First-principles data

Formula	Symmetry	Case	Functional	Result
NiCu	C2/m	-	GGA-PBEsol	density of states within about 0.2 eV of the Fermi level 1.104 states/eV per atom; mean Fermi velocity 2.367 10⁵ m/s; spin polarisation near the Fermi level -51.31 %; largest spin moment on one atom 0.283 μB
Cu3TeS3Cl	R3m	(11-20)-plane biaxial strain: -0.5%	LDA	computed smallest direct gap 0.812 eV
MgAgP	Pnma	(001)-plane biaxial strain: +1.5%	GGA-PBE	volume 18.0 Å³/atom
ordered CuCl0.75Br0.25	P3m1	+2.4% axial strain along [1-100] at fixed cross-section	GGA-PBEsol	energy relative to the unstrained cell 1.598 meV/atom